Calculated properties

According to r²SCAN, O at the (10-12)[1-210] symmetric tilt grain boundary of hcp Ru (ground-state solute position, one solute per 0.69 nm² of boundary) has a r_min(O–Ru) measured from the solute of 1.94 Å, a Bader charge of solute O of -0.98 e and an atomic volume of the O solute (Voronoi) of 10.5 Å³.